DFT results

formula & space group & theory & density [g/cm³] & energy above competing phases [meV/atom] \\
\hline
Cs2HgF4 & #139 & rev-vdW-DF2 & 5.71 & -6 \\